PBEsol gives the band of the Si-O stretch of O bonded to Hf and Si (mixed with the Hf-O stretch of O bonded to Hf and Si; one mode per cell) at the reacting site after the step O-H* + HfCl4 → O-HfCl3* + HCl on Si(100)-(2×1) with 0.5 ML OH and 0.5 ML H (one of each on every dimer, OH all on one side of the row) (cell area 1.2 nm²) (remark: the product may have lower forms) an ω$_{harm}$ of 932 cm⁻¹. rev-vdW-DF2 predicts that the band of the O-H stretch of hydrogen-bonded OH bonded to Si (the lower in wavenumber of 2 such; one mode per cell) at the reacting site after the step O-SiH2I* + H2O → O-SiH2(OH)* + HI (earlier: SiH2I2 binds at O-H and loses I as HI) on (101)-oriented alpha-cristobalite SiO$_2$ with 4.9 Q3 Si-OH surface sites per nm² (cell area 1.6 nm²) (remark: such values missed their lab check in r2SCAN+rVV10; the product may have lower forms) has an ω$_{harm}$ of 3285 cm⁻¹.